{"formula": "Sn₃VSe₈", "sg": "P-3m1, No. 164", "xc": "TM", "magnetic moment per atom [μ_B/atom]": 0.10}
{"formula": "Sc2FeZn4Ge2", "sg": "I4/mmm", "case": "spins ferromagnetic", "xc": "r2SCAN", "magnetic moment per atom [μ_B/atom]": 0.24}